First-principles data

compound, system, theory, remark, ¹⁷O NMR quadrupolar coupling parameter C_Q [MHz], asymmetry parameter η of the electric field gradient tensor
amorphous InGaZnO4, "O atom (bonded to 1 In and 2 Zn; 3.48 Å from the defect) at an O vacancy (charge 0; the missing O was bonded to 1 In and 3 Zn; nearest metals In at 1.6 Å, Zn at 1.8 Å, Zn at 2.2 Å, Zn at 2.6 Å and In at 3.2 Å)", r²SCAN, such values missed their lab check; a learned potential made the glass, 2.48, 0.32